DFT results

A surface Zr atom (bonded to 6 O, and to O of the adsorbate; 1.6 Å below the adsorbate-free surface's top heavy atom; one of 2 alike) beside the adsorbed product of the step O-H* + MoO2Cl2 → O-MoO2Cl* + HCl on hydroxylated m-ZrO₂(-111) at a bridging OH coverage of 4.5 nm⁻² (surface coverage 0.75 nm⁻²) was studied in HSE06 ΔSCF on r2SCAN+rVV10 geometries (remark: its lab check passed, but had no case like this; its calibration, in a metal, may not carry over; the product may have lower forms; less sure for a transition metal in a compound), where its Zr 3d5/2 XPS peak position on a binding-energy scale zeroed at the adsorbate-free surface's vacuum level and calibrated with one measured line equals 186.18 eV.